PBEsol on HSE06 geometries predicts that the carbon–barium complex (C(O)–Ba(Hf)) in monoclinic HfO₂ (net charge +1, electron spin 1/2, host O site with 3 bonds to Hf averaging 2.08 Å, symmetry close to C1) (remark: this charge is never the stable one) has a total net spin on barium atoms of 0.01 electrons, a total net spin on carbon atoms of 0.56 electrons, a total net spin on hafnium atoms of 0.12 electrons and a total net spin on oxygen atoms of 0.31 electrons.